crystal	space group	method	result
AgPN2	I-42d	hybrid DFT (HSE06)	εs 10.8
W₂Ir₃B₅	Amm2	r2SCAN+rVV10	incompressibility 329 GPa
Sc₆Ag₅(012) surface	Immm	DFT (r2SCAN)	surface energy 1.26 J/m²
InGa2Sb3	Cc	r2SCAN+rVV10	incompressibility 52 GPa
Hf₂Se	P-3m1	rev-vdW-DF2	density 11.61 g/cc; formation energy ΔEcp relative to the most competing phases 69 meV/atom; density of states at the Fermi level 0.32 per eV per atom
Ba₃La₂Ge₂S₄	R-3m	r2SCAN+rVV10	ratio of the second-largest to the largest principal plasma energy 1; solar-weighted absorptance of a planar surface 65 %; luminous transmittance in daylight (200 nm film) 0.00 %; localised surface plasmon Q factor (−ε1/ε2) for 555 nm light 0.00; optical reflectivity at a wavelength of 555 nm 23 %; ΔR between polarizations at 555 nm 7 points
Li₃PS₄(230) surface	Pmn2₁	r2SCAN+rVV10	surface energy 0.37 J/m²
Mg₅Al₆O₁₄	P-1	DFT (r2SCAN)	MFP below which phonons contribute 50% of κ_lat at 300 K (r²SCAN, BTE) 65.8 nm; four-phonon scattering rate of heat-carrying phonons normalized to their total rate at 300 K (Boltzmann equation, r2SCAN functional) 2.6 %